compound; case; functional; remark; result
adsorbate-free Rh(111) surface; ordered monolayer of the phosphonic acid C18H39O3P (R-PO(OH)2 → RPO3* + H2, R = octadecyl); r2SCAN+rVV10 on rev-vdW-DF2 geometries; this kind of calculation missed its lab check; packing density with the lowest energy per molecule (out of 3.22, 4.02 and 4.6) 4.02 molecules/nm²
clean TiC(100) surface; ordered monolayer of the thiol C12H26S (R-SH → RS* + ½ H2, R = dodecyl); r2SCAN+rVV10 on rev-vdW-DF2 geometries; this kind of calculation missed its lab check; packing density with the lowest energy per molecule (out of 3.57, 4.29 and 5.36) 3.57 molecules/nm²
clean AlN(10-10) surface; ordered monolayer of the sulfonic acid C18H38O3S (R-SO3H → RSO3* + H*, R = octadecyl, H* on a surface anion); rev-vdW-DF2; this kind of calculation missed its lab check; packing density with the lowest energy per molecule (out of 2.59, 3.24 and 4.32) 3.24 molecules/nm²
clean NiAl(110) surface; ordered monolayer of the carboxylic acid C8H8O2 (R-COOH → RCOO* + ½ H2, R = benzyl); rev-vdW-DF2; this kind of calculation missed its lab check; packing density with the lowest energy per molecule (out of 3.46 and 4.33) 3.46 molecules/nm²
adsorbate-free Ru(0001) surface; ordered monolayer of the phosphonic acid C6H2F5O3P (R-PO(OH)2 → RPO3H* + ½ H2, R = pentafluorophenyl); r2SCAN+rVV10 on rev-vdW-DF2 geometries; this kind of calculation missed its lab check; packing density with the lowest energy per molecule (out of 2.65, 3.17 and 3.97) 3.97 molecules/nm²
bare tetragonal SrTiO3(001), SrO-ended; ordered monolayer of the alcohol C18H38O (R-OH → RO* + H*, R = octadecyl, H* on a surface anion); rev-vdW-DF2; this kind of calculation missed its lab check; packing density with the lowest energy per molecule (out of 3.3 and 4.95) 3.30 molecules/nm²
clean RuAl(110) surface; ordered monolayer of the carboxylic acid C13H23F3O2 (R-COOH → RCOO* + ½ H2, R = 12,12,12-trifluorododecyl); optB88-vdW on rev-vdW-DF2 geometries; "this kind of calculation missed its lab check; r2SCAN+rVV10's magnetism here may be an artefact"; packing density with the lowest energy per molecule (out of 3.19 and 3.99) 3.99 molecules/nm²
bare Nb(110); ordered monolayer of the phosphonic acid C12H27O3P (R-PO(OH)2 → RPO3H* + ½ H2, R = dodecyl); rev-vdW-DF2; this kind of calculation missed its lab check; packing density with the lowest energy per molecule (out of 3.72, 4.34 and 5.21) 3.72 molecules/nm²